First-principles data

formula	space group	experimental value	theory	calculated widest gap near the Fermi level [eV]	calculated gap between filled and empty levels [eV]
magnesia (MgO)	F-43m	MgO (Fm-3m): band gap 7.8 eV (direct)	HSEsol	4.990	4.990